Calculated properties

r2SCAN+rVV10 on r2SCAN geometries gives an extra Mn atom in amorphous Si3N4 (charge +1, mean over cells) (remark: not checked against measurements; a learned potential made the glass; the guest binds to a flaw of the glass in some cells; a lower path may be missing) an energy barrier to migrate 10 Å from the most stable site of 3.55 eV.

HSE06 on r2SCAN geometries gives an extra La atom in amorphous Al3O3N (charge +3, mean over cells) (remark: not checked against measurements; a learned potential made the glass) an energy barrier to migrate 10 Å from the most stable site of 4.60 eV.

DD-PBE0 on r2SCAN geometries gives an extra Ag atom in fluorosilicate glass (SiOF) with 7% F (q = 0, cell-to-cell mean) (remark: not checked against measurements; the glass is a bond-switching model) an energy barrier to migrate 10 Å from the most stable site of 1.05 eV.

r2SCAN+rVV10 on r2SCAN geometries predicts that an extra Zn atom in phosphosilicate glass with one P to eight Si (charge 0, mean over cells) (remark: not checked against measurements; the glass is a bond-switching model) has an energy barrier to migrate 10 Å from the most stable site of 1.77 eV.

DD-PBE0 on r2SCAN geometries gives interstitial Mo in amorphous TeO2 (q = 0, cell-to-cell mean) (remark: not checked against measurements; a learned potential made the glass; a saddle is unconfirmed; a lower path may be missing) an energy barrier to migrate 10 Å from the most stable site of 4.87 eV.

r2SCAN+rVV10 on r2SCAN geometries predicts that interstitial Sc in amorphous La2O3 (q = +3, cell-to-cell mean) (remark: not checked against measurements; a learned potential made the glass; a saddle is unconfirmed; a lower path may be missing; the glass settles at the lowest site, which raises the barrier) has an energy barrier to migrate 10 Å from the most stable site of 8.71 eV.

PBEsol on r2SCAN geometries gives an added Sn atom in a-SiCN:H (H content 21 at.%) (q = 0, cell-to-cell mean) (remark: not checked against measurements; the glass is a bond-switching model; the guest binds to a flaw of the glass in some cells; a lower path may be missing; the glass settles at the lowest site, which raises the barrier) an energy barrier to migrate 10 Å from the most stable site of 3.00 eV.

DD-PBE0 on r2SCAN geometries gives an extra Nb atom in amorphous Si3N4 (charge 0, mean over cells) (remark: not checked against measurements; a learned potential made the glass; an electronic state is unsure; the guest binds to a flaw of the glass in some cells; a lower path may be missing) an energy barrier to migrate 10 Å from the most stable site of 4.88 eV.

PBEsol on r2SCAN geometries predicts that interstitial Be in a-SiN:H with 20 at.% H (q = 0, cell-to-cell mean) (remark: not checked against measurements; the glass is a bond-switching model; a lower path may be missing; may be too low, as a lower state was found; the guest binds to a flaw of the glass in some cells) has an energy barrier to migrate 10 Å from the most stable site of 2.78 eV.

PBEsol on r2SCAN geometries predicts that interstitial Zn in amorphous Na2Si2O5 (q = +2, cell-to-cell mean) (remark: not checked against measurements; a learned potential made the glass; a lower path may be missing) has an energy barrier to migrate 10 Å from the most stable site of 1.72 eV.

PBEsol on r2SCAN geometries predicts that an extra Sr atom in phosphosilicate glass with one P to eight Si (charge +2, mean over cells) (remark: not checked against measurements; the glass is a bond-switching model) has an energy barrier to migrate 10 Å from the most stable site of 1.83 eV.

DFT (r2SCAN) predicts that an extra Rh atom in amorphous MgAl2O4 (charge 0, mean over cells) (remark: not checked against measurements; a learned potential made the glass; a lower path may be missing) has an energy barrier to migrate 10 Å from the most stable site of 2.21 eV.

PBEsol on r2SCAN geometries gives one excess Al atom in hydrogenated a-Si with 10% H (q = +1, cell-to-cell mean) (remark: not checked against measurements; a learned potential made the glass; a saddle is unconfirmed; may be too low, as a lower state was found; a lower path may be missing) an energy barrier to migrate 10 Å from the most stable site of 1.49 eV.

DFT (r2SCAN) gives interstitial Pb in a-SiN:H with 20 at.% H (q = 0, cell-to-cell mean) (remark: not checked against measurements; the glass is a bond-switching model; a saddle is unconfirmed; the guest binds to a flaw of the glass in some cells; a lower path may be missing) an energy barrier to migrate 10 Å from the most stable site of 3.44 eV.